Simulation summary

With SevenNet-l3i5 (machine-learned potential), we obtain for hexagonal Zr6NiIn2 (P-62m, #189) (remark: without LO-TO splitting) a highest phonon wavenumber at q = 0 (without LO–TO splitting) of 204 cm⁻¹.
With GGA-PBEsol, we obtain for hexagonal ZrNi2Cd3 (P6/mmm, #191) (remark: without LO-TO splitting) a highest phonon wavenumber at q = 0 (without LO–TO splitting) of 294 cm⁻¹.
With rigid-ion Morse (force field), we obtain for Li2O (P42/mnm) (+1% biaxial strain in the (001) plane) an E_strain of 0.669 meV per atom and a mean in-plane stress σ_∥ (positive = tensile) of 1.071 GPa.
With GGA-PBEsol, we obtain for tetragonal AlBAs2 (P-4m2, #115) ((001) plane strained biaxially by -1.5%) (remark: without LO-TO splitting) a highest phonon wavenumber at q = 0 (without LO–TO splitting) of 635 cm⁻¹.
With MACE-MPA-0 (machine-learned potential), we obtain for rhombohedral Al4Ga2Sb5As (R3, #146) a volume of 28.6 Å³/atom.
With HISS, we obtain for trigonal HgSnSeTe (P3m1, #156) a theoretical bandgap of 0.00 eV.
With r²SCAN, we obtain for monoclinic Fr2Rb2CuAg3Te4 (Cm, #8) a volume of 35.9 Å³/atom.
Calculations on triclinic ZnTlAlSeTe3 (P1, #1) with GGA-PBEsol (remark: without LO-TO splitting) yield a highest phonon wavenumber at q = 0 (without LO–TO splitting) of 329 cm⁻¹.